gallium nitride, Sc(Ga)–Fe(Ga), charge +1, spin 2, about C1 symmetry, nucleus: Ga with 4 N at 1.92 to 1.98 Å, 3.23 Å from the atom with the most spin / HSE06 (remark: the isotropic part lacks core polarization) / principal ⁶⁹Ga hyperfine value (smallest in size) 13.1 MHz / principal ⁶⁹Ga hyperfine value (middle in size) 13.5 MHz / principal ⁶⁹Ga hyperfine value (largest in size) 18.8 MHz